surface reaction Mo(NH)Cl4(ads) → Mo(NH)Cl3(ads) + Cl(ads) on the Mo/N-terminated (001) plane of β-Mo2N by harmonic transition-state theory on RPBE//rev-vdW-DF2 (remark: the program warned about an electronic state) -> log10 of the reverse rate constant in s⁻¹ at 300 °C, per site at unit coverages 6.1
surface reaction SiCl3F(a) → SiCl3(a) + F(a) on the Si termination of hexagonal MoSi2(10-11) by harmonic transition-state theory on RPBE//rev-vdW-DF2 -> log10 of the reverse rate constant in s⁻¹ at 300 °C, per site at unit coverages 2.3, common logarithm of the reaction probability per molecule striking the surface from the gas at 300 °C -16.7
the reaction SiHBr3* → SiBr3* + H* on Mo(110) by harmonic transition-state theory on RPBE//rev-vdW-DF2 (remark: it probably has a faster way to split; the saddle is mainly another motion than the bond's breaking; further bonds break past the saddle) -> log10 of the reverse rate constant in s⁻¹ at 300 °C, per site at unit coverages 2.9, common logarithm of the reaction probability per molecule striking the surface from the gas at 300 °C -6.5
Me-amd* + BH* formation from BHN(C(CH3)(NCH3))(CH3)* on a (10-15)-oriented Ru surface, Me-amd: N,N'-dimethylacetamidinate by harmonic transition-state theory on optB88-vdW//rev-vdW-DF2 (remark: the same calculation in rev-vdW-DF2 missed its lab check on barriers; the barrier may be far too high, as the path may not begin at the reactant's lowest pose) -> log10 of the reverse rate constant in s⁻¹ at 300 °C, per site at unit coverages 5.2
reaction Al(CH3)3Cl* + TiCpCl2* → Ti(CH3)CpCl2* + Al(CH3)2Cl* on Al-terminated Al3Ti(110) by harmonic transition-state theory on optB88-vdW//rev-vdW-DF2 (remark: the same calculation in rev-vdW-DF2 missed its lab check on barriers; an adsorbate has partly split; only an estimate, as no saddle converged) -> log10 of the reverse rate constant in s⁻¹ at 300 °C, per site at unit coverages 6.0
decomposition of surface-bound RuH2(PF3)4 to RuH2(PF3)3* and PF3* on Ru/Si-terminated CsCl-type RuSi (110) by harmonic transition-state theory on RPBE//rev-vdW-DF2 -> log10 of the reverse rate constant in s⁻¹ at 300 °C, per site at unit coverages -8.8, common logarithm of the reaction probability per molecule striking the surface from the gas at 300 °C -16.6
the reaction Ta(CH3)3* → Ta(CH3)2* + CH3* on Si-terminated TaSi2(10-12) by harmonic transition-state theory on RPBE//rev-vdW-DF2 -> log10 of the reverse rate constant in s⁻¹ at 300 °C, per site at unit coverages 4.7
SiClI* dissociation to SiCl* + I* on the NiSi(111) surface exposing both Ni and Si by harmonic transition-state theory on rev-vdW-DF2 (remark: this method missed its lab check on barriers; the saddle has no imaginary mode on a rigid slab; the surface itself rearranges; the barrier may be too low, as DFT didn't follow the whole path) -> log10 of the reverse rate constant in s⁻¹ at 300 °C, per site at unit coverages 5.1
SiH3I* → SiH3* + I* on Si-terminated C54-TiSi2(111) (15.4 preadsorbed Si/nm²), slab area 1.36 × 10⁻¹⁴ cm² per cell by harmonic transition-state theory on r2SCAN+rVV10//rev-vdW-DF2 (remark: the same calculation in rev-vdW-DF2 missed its lab check on clean surfaces' barriers; the surface itself rearranges; the layer rearranges into a lower form than its reference; the layer is metastable) -> log10 of the reverse rate constant in s⁻¹ at 300 °C, per site at unit coverages -5.2
step in which adsorbed NH3 and adsorbed O react to give adsorbed NH2 and adsorbed OH on Al/Co-terminated CoAl(110) by harmonic transition-state theory on rev-vdW-DF2 (remark: this method missed its lab check on barriers) -> log10 of the reverse rate constant in s⁻¹ at 300 °C, per site at unit coverages 8.0
surface reaction AlH(CH3)2* + TiI4* → AlH(CH3)2I* + TiI3* on the Al-terminated γ-TiAl(110) surface by harmonic transition-state theory on optB88-vdW//rev-vdW-DF2 (remark: the same calculation in rev-vdW-DF2 missed its lab check on barriers; an adsorbate has partly split; close to its periodic image, so may depend on the cell's size; only an estimate, as no saddle converged) -> log10 of the reverse rate constant in s⁻¹ at 300 °C, per site at unit coverages 2.5
reaction HCl* → Cl* + H* on Al/Ni-terminated NiAl(110) precovered with 8.5 O per nm², slab area 0.94 × 10⁻¹⁴ cm² per cell by harmonic transition-state theory on RPBE//rev-vdW-DF2 (remark: the surface itself rearranges; the layer rearranges into a higher form than its reference, and a lower one may exist; the barrier may be too high, as the path starts above the reactants' lowest state) -> log10 of the reverse rate constant in s⁻¹ at 300 °C, per site at unit coverages 4.1
dissociation of adsorbed Ir(CH2CHCH2)(CO)3 into adsorbed Ir(CH2CCH2)(CO)3 and H on Ir(111) by harmonic transition-state theory on RPBE//rev-vdW-DF2 (remark: the barrier may be far too high, as the path may not begin at the reactant's lowest pose; it probably has a faster way to split) -> log10 of the reverse rate constant in s⁻¹ at 300 °C, per site at unit coverages 6.1, common logarithm of the reaction probability per molecule striking the surface from the gas at 300 °C 0.0
dissociation of adsorbed SiIOH into SiOH* and I* on Si-terminated t-WSi2(112) (tetragonal) by harmonic transition-state theory on optB88-vdW//rev-vdW-DF2 (remark: the same calculation in rev-vdW-DF2 missed its lab check on barriers; a lower minimum than the products' lies just after the saddle) -> log10 of the reverse rate constant in s⁻¹ at 300 °C, per site at unit coverages 10.1
the reaction NbI5* + SiH3* → NbI4* + SiH3I* on Si-terminated NbSi2(10-12) by harmonic transition-state theory on rev-vdW-DF2 (remark: this method missed its lab check on barriers; the surface itself rearranges; only an estimate, as no saddle converged) -> log10 of the reverse rate constant in s⁻¹ at 300 °C, per site at unit coverages 4.3
Si3H8* dissociation into SiH3SiH2* and SiH3* on the Co/Si-terminated CoSi2(110) surface by harmonic transition-state theory on optB88-vdW//rev-vdW-DF2 (remark: the same calculation in rev-vdW-DF2 missed its lab check on barriers; a bond is so stretched that an adsorbate may be little more than its pieces; a lower path, on which other bonds change too, may exist; it probably has a faster way to split; only an estimate, as no saddle converged; a reactant or product has no intact minimum) -> log10 of the reverse rate constant in s⁻¹ at 300 °C, per site at unit coverages -4.7
*SiH2N(C(CH3)(NCH3))(CH3) → *SiHN(C(CH3)(NCH3))(CH3) + *H over Rh(111) by harmonic transition-state theory on RPBE//rev-vdW-DF2 (remark: no saddle was found on the path; a reactant or product has no intact minimum) -> log10 of the reverse rate constant in s⁻¹ at 300 °C, per site at unit coverages 9.1
reaction AlCpI2* → AlCpI* + I* on Al-terminated θ-CuAl2(001) by harmonic transition-state theory on r2SCAN+rVV10//rev-vdW-DF2 (remark: the same calculation in rev-vdW-DF2 missed its lab check on barriers) -> log10 of the reverse rate constant in s⁻¹ at 300 °C, per site at unit coverages 11.0, common logarithm of the reaction probability per molecule striking the surface from the gas at 300 °C 0.0
C2H6* dissociation to C2H5* + H* on the IrAl(110) surface exposing both Al and Ir by harmonic transition-state theory on RPBE//rev-vdW-DF2 -> log10 of the reverse rate constant in s⁻¹ at 300 °C, per site at unit coverages 6.8, common logarithm of the reaction probability per molecule striking the surface from the gas at 300 °C -10.8
the reaction Si2H6* → SiH3SiH2* + H* on Si-terminated IrSi(011) (axes b < a < c) by harmonic transition-state theory on RPBE//rev-vdW-DF2 (remark: an adsorbate has partly split; it probably has a faster way to split) -> log10 of the reverse rate constant in s⁻¹ at 300 °C, per site at unit coverages -4.7
the reaction SiClI2* → SiI2* + Cl* on Si-terminated PtSi(011) (axes b < a < c) by harmonic transition-state theory on r2SCAN+rVV10//rev-vdW-DF2 (remark: the same calculation in rev-vdW-DF2 missed its lab check on barriers; an earlier saddle may be higher; further bonds break past the saddle) -> log10 of the reverse rate constant in s⁻¹ at 300 °C, per site at unit coverages 10.8
*CH3CN + *O → *CH2CN + *OH on Cu(111) by harmonic transition-state theory on RPBE//rev-vdW-DF2 -> log10 of the reverse rate constant in s⁻¹ at 300 °C, per site at unit coverages 12.2
the reaction H2O* + O* → 2 OH* on W(110) by harmonic transition-state theory on rev-vdW-DF2 (remark: this method missed its lab check on barriers) -> log10 of the reverse rate constant in s⁻¹ at 300 °C, per site at unit coverages 10.2
reaction Ta(N(CH3)2)5* + H* → Ta(N(CH3)2)4* + HN(CH3)2* on Al-terminated Al3Ta(110) by harmonic transition-state theory on r2SCAN+rVV10//rev-vdW-DF2 (remark: the same calculation in rev-vdW-DF2 missed its lab check on barriers; the saddle is only one stage's, and another may be higher; DFT didn't follow the whole path) -> log10 of the reverse rate constant in s⁻¹ at 300 °C, per site at unit coverages -8.4